Task: estimate the HSE06 ΔSCF on r2SCAN geometries result for the Se_P-Va_In complex in InP (charge -2, atom: Se with 3 In at 2.65 Å, part of the defect) (remark: such values missed their lab check, which had only other elements; one k-point can split like atoms by about 0.3 eV).
Answer: core-level Se 3d binding-energy shift (relative to Se on P's site at charge +1) -1.21 eV

Q: What does HSE06 ΔSCF on r2SCAN geometries give for Ag_Zn in ZnSe (charge -1, atom: Se with 3 Zn at 2.40 Å and 1 Ag at 2.59 Å, 2.6 Å from the defect) (remark: such values missed their lab check, which had only other elements)?
A: The core-level Se 3d binding-energy shift (relative to the perfect crystal) is -0.75 eV.